We ran r2SCAN+rVV10 on the band of the Si-O stretch of OH bonded to Si (the higher in wavenumber of 2 such; one mode per cell) at the reacting site before the step Hf-O-H* + SiMe3(NMe2) → Hf-O-SiMe3* + HNMe2 (earlier: HfCl4 binds at O-H and loses Cl as HCl, then H2O replaces the grafted group's Cl with OH, releasing HCl (three times)) on (101)-oriented alpha-cristobalite SiO2 with 4.9 Q3 Si-OH surface sites per nm² (1.6 nm² cell) and found that its d_avg of the bonds involved in the stretching mode is 1.616 Å and its longitudinal Cartesian force constant between the bonded atoms is 28.1 eV/Å².